Crystal & Space group & System & Method & Result \\
\hline
orthorhombic MgCo₂Sn₂ intermetallic & Pmmn & recoil-free γ-ray resonance absorption by tin-119 & r2SCAN & mean IS (vs. CaSnO₃ or SnO₂) 1.65 mm/s \\
monoclinic Hf₄PS₅ & C2/m & - & r2SCAN & shortest Hf–S bond length 2.52 Å; shortest Hf–P bond length 2.53 Å \\